{"compound": "[Co(OH)3(H2O)3](aq)", "system": "octahedral, spin multiplicity 1", "method": "B3LYP-D4/C-PCM with no outer waters", "Co–O_OH distance [Å]": 1.857, "d_min(Co–OH2) [Å]": 2.014, "max. cobalt–water bond length r(Co–O_w) [Å]": 2.021}
{"compound": "[Co(OH)2(H2O)4](aq)", "system": "spin-3/2 octahedral complex", "method": "B3LYP-D4/C-PCM with no outer waters", "Co–O_OH distance [Å]": 1.964, "d_min(Co–OH2) [Å]": 2.294, "max. cobalt–water bond length r(Co–O_w) [Å]": 2.299}